Calculated properties

At the PBEsol on r²SCAN+rVV10 geometries level, a substrate-free HfO2 film 6 cation layers thick, cut parallel to the (110) plane of the tetragonal P42/nmc crystal (indexed on a 3.6 × 3.6 × 5.2 Å cell, with 2 × (O replaced by NH) on each face per 26 Å² cell) (remark: not checked against measurements) shows a bulk energy of the parent phase with respect to monoclinic P21/c bulk of 134.8 meV per cation.